Calculated properties

1. Cr4ZnGeC2 (P-6m2): DFT-r2SCAN occupation n_4p per Ge atom 2.8, Ge 4p-band center vs. E_F (occupied states) -3.91 eV, occupation n_2p per C atom 3.4, C 2p-band center vs. E_F (occupied states) -4.60 eV